## bare β-Si3N4(0001), reaction Hf(NMe2)4 → Hf(NMe2)3* + NMe2* (dissociative adsorption), 1.50 nm² cell
RPBE//r²SCAN+rVV10 results
remark: not checked against measurements
adsorption energy before reaction (negative if bound): -2.53 eV

## Si(100)-(2×1):H with one H per dimer atom, reaction Si-H* + Mo(NMe2)4 → Si-Mo(NMe2)3* + HNMe2 (Mo(NMe2)4 = tetrakis(dimethylamido)molybdenum), cell footprint 1.18 nm², gas pressure set to 10 Pa
transition-state theory on r²SCAN+rVV10 results
remark: this method missed its lab check on sticking probabilities; a higher saddle may lie on the way; an electron probably moves on adsorption
log10 of the net rate per site in s⁻¹, ignoring competing reactions (150 °C): -1.7
log10 of the net rate per site in s⁻¹, ignoring competing reactions (250 °C): -1.6
log10 of the net rate per site in s⁻¹, ignoring competing reactions (350 °C): -1.5
log10 of the net rate per site in s⁻¹, ignoring competing reactions (450 °C): -1.4

## the gas-phase insertion YCl3 + SiH2 → Y(SiH2Cl)Cl2
ωB97X-D3(BJ) results
Y-Cl distance (reacting bond in the first reactant): 2.43 Å
Y-Cl Mayer bond order (reacting bond in the first reactant): 1.02
Hirshfeld charge on the Y in the first reactant: 0.87 e

## gaseous TeH(iPr)⁺, doublet, cation of: hydrido(isopropyl)tellurium
ωB97X-D3(BJ) results
zero-point energy: 2.743 eV

## AlCl on hydroxylated α-Al2O3(0001) with 15.3 bridging OH per nm², intact molecule, surface coverage 0.73 nm^-2
r²SCAN+rVV10 results
remark: partly dissociated, with a bond stretched by over 18%
deformation energy of the surface: 0.99 eV
deformation energy of the adsorbate: 0.58 eV
interaction energy of the deformed adsorbate and surface: -2.80 eV
nonlocal dispersion term of the adsorption energy: -0.26 eV
zero-point energy change on adsorption: 0.03 eV
highest harmonic wavenumber of the adsorbate: 273 cm-1

## fluorinated hexagonal wurtzite (P6_3mc) ZnO(10-10) with 11.9 F/nm², reaction Zn* + F* + CF3COOH(g) → Zn(CF3COO)* + HF(g) at a top Zn atom (originally bonded to 4 F and 1 O), in-plane supercell area: 1.34 nm2
HSE06-D3(BJ)//r²SCAN+rVV10 results
remark: not checked against measurements; the surface is metastable, as it has a lower form
reaction energy of the ligand's uptake: -0.25 eV

## hydroxylated (101) surface of α-cristobalite SiO2, 4.9 OH nm⁻², all single silanols, reaction O-H* + CoCp2 → O-Co(C5H5)* + CpH (first ligand exchange), 1.63 nm² simulation cell
HSE06-D3(BJ)//r²SCAN+rVV10 with a ωB97M-V cluster correction results
remark: not checked against measurements
adsorption energy before reaction (negative if bound): -0.76 eV
reaction energy (from the separated reactants to the adsorbed products, before desorption): -0.26 eV

## ferroelectric lithium metatantalate (space group R3c, No. 161), point defect Zn_{Li}, using elemental reference phases for the atomic chemical potentials
r²SCAN with HSE06 band edges results
remark: not checked against measurements
formation energy with Fermi level in mid gap: 1.15 eV
most stable charge with Fermi level in mid gap: 1 e

## gas-phase reaction WCl4(NH2)2 → WCl4(NH2) + NH2
a collision-limit estimate on ωB97M(2)//PBE0-D3(BJ) results
remark: not checked against measurements
log10 of an upper bound on the high-pressure rate constant in s⁻¹ (200 °C): -4.9
log10 of an upper bound on the high-pressure rate constant in s⁻¹ (300 °C): -0.7
log10 of an upper bound on the high-pressure rate constant in s⁻¹ (400 °C): 2.3

## an extra Sb atom in fluorosilicate glass (SiOF) with 7% F, charge +3, mean over cells' lowest sites
r2SCAN results
remark: this method missed its lab check; the glass is a bond-switching model
distance from Sb to its nearest atom: 1.90 Å

## pristine W(110), reaction Mo(PhEt)2 → C16H19Mo* + H* (by C-H scission; Mo(PhEt)2 = bis(ethylbenzene)molybdenum) at a full inhibitor layer of acetic acid (bound by AcOH → C2H3O2* + ½ H2; 7.4 per nm²), cell footprint 1.48 nm², gas pressure set to 10 Pa
transition-state theory on optB88-vdW//r²SCAN+rVV10 results
remark: not checked against measurements; a structure isn't fully relaxed; from a constrained structure, not a true saddle; the final products' energy is unknown; the inhibitors move aside, over an unknown barrier; with estimated vibrations
log10 of the net rate per site in s⁻¹, ignoring competing reactions (150 °C): -51.6
log10 of the net rate per site in s⁻¹, ignoring competing reactions (250 °C): -42.3
log10 of the net rate per site in s⁻¹, ignoring competing reactions (350 °C): -36.0

## interstitial hydrogen in amorphous indium gallium oxide (In:Ga = 3:1)
r2SCAN results
remark: a learned potential made the glass; not checked against measurements; the RPA puts such levels lower in energy; some of its traps are shallow in r2SCAN, and may ionise in a larger cell
standard deviation over samples of the transition level (+1/-1, between each charge's most stable site): 0.11 eV

## Si–Si bond cleavage by water in the presence of aqueous ethylenediamine in the Si model cluster SiH2(SiH3)-SiH3, with 3 extra explicit water molecules and 1 M etchant, via an associative route
LC-ωPBE-D3(BJ)/SMD//B3LYP-D4 results
remark: this method missed its lab check; in ωB97M-V/SMD it lies below a neighboring minimum, so is no barrier from that side
Gibbs energy of the third transition state relative to the separated reactants (H transfer, 25 °C): 72.5 kJ/mol

## Rh (elemental rhodium) (space group Fm-3m, No. 225), (111) cleavage through a layer of substitutional Ge on Rh sites, germanium sheet concentration 4.0/nm², equivalent to 1 in every 4 primitive planar cells, neutral supercell, split at an interlayer distance of 2.19 Å and then relaxed, Ge on the exposed face
r2SCAN results
Bader charge of Ge: 0.35 e
shortest Ge-Rh distance: 2.671 Å
height of Ge above the outermost host atom: 0.06 Å

## scission of surface-bound Mo(CH2CHCH2)(CO) into surface-bound Mo(CO) and CH2CHCH2 on Mo(111)
RPBE//rev-vdW-DF2 results
remark: this method puts whole depositions too far uphill
reaction energy (each species adsorbed separately): 0.41 eV

## clean amorphous InGaZnO4 surface, N atom (bonded to 2 C and Si, and to In of the surface) of intact adsorbed SiH3(NiPr2), surface coverage 0.86 nm⁻²
HSE06 ΔSCF on r²SCAN+rVV10 geometries results
remark: not checked against measurements; one small patch, and a learned potential made the glass; partly dissociated, with a bond stretched by over 18%; at best metastable, as a reacted form is lower; a bond of the surface opens
core-level N 1s binding-energy shift (relative to N bonded to 2 C and Si in gaseous SiH3(NiPr2)): 1.09 eV